ScAlN2 (space group R-3m) by DFT (r2SCAN) (remark: without LO-TO splitting) → top zone-centre optical mode 702 cm^-1
monoclinic ordered Sn₀.₅Si₁.₅GeC (space group Pm), strained +4.5% in shear between [001] and [010] by DFT (PBEsol) → calculated bandgap 0.00 eV